* Sc-Zr-Bi compound ScZrBi (#129), (001) surface, 7.9 Å film: PBEsol WF 3.0 eV
* Ti-Ir-In compound TiIr₂In (#139): HSE06 density of states N(E) averaged over approximately E_F ± 0.4 eV 0.225 states/eV per atom, Hill shear modulus 112.0 GPa, Hill Young's modulus E_H 290.4 GPa, elastic stiffness constant C11 343.4 GPa, elastic stiffness constant C12 172.9 GPa, elastic stiffness constant C13 184.3 GPa
* Ba₂Mg₃AlGe₄ (barium magnesium aluminum germanide) (#115), As-on-Ge substitution (site 1 of 3), 5% As: r2SCAN+D3(BJ)-ATM+SOC (remark: doubtful: the cells may differ in a second way, such as a distortion that only some of them made, so their differences needn't come from the stated change) density of states N(E) averaged over approximately E_F ± 0.4 eV 0.191 states/eV per atom
* Ti-Ta-Mo compound Ti₂TaMo₆ (#12), (001) surface, 8.2 Å film: PBEsol surface energy σ 3.1 J m-2
* BaCu₂Si (barium copper silicide) (#59), neutral native Cu interstitial, 32-atom cell: r2SCAN density of states N(E) averaged over approximately E_F ± 0.4 eV 0.398 states/eV per atom
* La-Pt-Cu compound La₃PtCu (#12), (010) surface, 8.1 Å film: r2SCAN+D3(BJ)-ATM WF 2.9 eV
* Fe-Pd-Ni compound Fe₂PdNi (#139), (100) surface, 9.0 Å film: LDA magnetization M 1.6 μB/atom
* Ni2In2Bi (P3m1), Ag substituting for Bi, 1 in 6: PBEsol (remark: doubtful) substitution energy -0.6 eV
* HfTiSe₂Te₂ (#156), As-on-Te substitution (site 1 of 4), 1 in 12: r2SCAN+D3(BJ) substitution energy 0.7 eV
* Mn-Ga-Al compound Mn₃Ga₂Al (#65): r2SCAN unit-cell parameter a 3.798 angstrom, b-axis length 11.41 angstrom, unit-cell edge length c 3.729 angstrom, ρ 6.809 g/cm³, nearest-neighbor distance averaged over all atoms 2.656 angstrom, closest atom–atom distance 2.652 angstrom
* Ti₂VIr₂CoAl₂ (#115), Zn-on-Al substitution, 1 in 8: PBEsol substitution energy 1.0 eV
* Ta2WVS8 (P-6m2): TM spin polarisation near the Fermi level -12.87 %, largest local spin magnetic moment μ_spin 0.896 Bohr magnetons
* Ti₆InGaSe (titanium indium gallium selenide) (#216): MACE-MPA-0+D3(BJ) (machine-learned potential) v_t (polycrystal) 2.465 km s⁻¹, Debye temperature Θ_D from the average sound velocity 318.0 K
* magnesium ditelluride (#58), (010) surface, 10.6 Å film: HISS+SOC computed bandgap energy 1.6 eV
* TaMo₃Se₆Te₂ (#156), vanadium-on-Mo substitution (site 2 of 3), 1 in 9: rVV10 substitution energy 0.0 eV
* W2SeTe3 (P21/m), sheet, 2 layers: rev-vdW-DF2 ionization potential (IP) 4.7 eV